Within transition-state theory on optB88-vdW//r2SCAN+rVV10, Mo(CO)6 adsorbed on a full inhibitor layer of butylamine (bound by BuNH2 → C4H10N* + ½ H2; 6.1 per nm²) on bare tungsten(110) (1.48 nm² periodic slab model) (remark: not checked against measurements; with estimated vibrations) is found to have a log10 of the rate constant of molecular desorption in s⁻¹ (150 °C) of 12.4. Within transition-state theory on ωB97M-V//r2SCAN+rVV10, (cyclopentadienyl)tris(dimethylamido)hafnium adsorbed on F-terminated amorphous SiO2 (4.1 F nm⁻²) (1.45 nm² periodic slab model) (remark: not checked against measurements; one patch of a glass that a learned potential made; the slab has a lower form) is found to have a log10 of the rate constant of molecular desorption in s⁻¹ (150 °C) of 11.8.